Calculated properties

According to PBEsol, Cr3Au5 (Cmmm) (under biaxial strain of -1.5% in the (001) plane) (remark: not the ground state) has a N(E) within ~0.2 eV of E_F of 0.779 states/eV per atom, a spin polarization around the Fermi energy of 41.66 %, a maximum site-projected spin moment of 3.554 Bohr magnetons, an E_strained − E_unstrained of 4.490 meV atom⁻¹ and a mean in-plane stress (negative in compression) of -2.973 GPa. At the PBEsol level, CuSn2 (Fm-3m) (at the lattice parameters of IrSn2) (remark: doubtful) shows a N(E) within ~0.2 eV of E_F of 0.468 states/eV per atom and a Fermi-surface average of v_F of 11.06 10⁵ m/s. At the r²SCAN level, Hf2Ni2SiGe3 (Amm2) shows a N(E) within ~0.2 eV of E_F of 0.270 states/eV per atom. At the PBEsol level, La4GeSi3 (Pmm2) shows a N(E) within ~0.2 eV of E_F of 0.899 states/eV per atom. According to r²SCAN, Pd6Si (P4/mmm) has a N(E) within ~0.2 eV of E_F of 0.487 states/eV per atom, a modulus of rigidity (Hill average) of 56.77 GPa, a VRH Young's modulus of 154.0 GPa, an elastic stiffness constant C11 of 234.2 GPa, an elastic stiffness constant C12 of 165.1 GPa and an elastic stiffness constant C13 of 140.4 GPa. At the SCAN level, CoGa2 (P4/mmm) shows a N(E) within ~0.2 eV of E_F of 0.504 states/eV per atom and a Fermi-surface average of v_F of 5.503 10⁵ m/s. At the PBEsol+U level, CmO2 (Fm-3m) (remark: doubtful) shows a N(E) within ~0.2 eV of E_F of 0.577 states/eV per atom, a Fermi-surface average of v_F of 2.209 10⁵ m/s and a spin polarization around the Fermi energy of 100 %. According to HISS, Y2Mn2Ga2B (C2/m) (-0.5% biaxial strain in the (100) plane) (remark: doubtful: it relaxed to a cell whose proportions differ from the given one's by over 8%) has a N(E) within ~0.2 eV of E_F of 0.263 states/eV per atom, an E_strained − E_unstrained of 0.612 meV atom⁻¹ and a mean in-plane stress (negative in compression) of -1.004 GPa.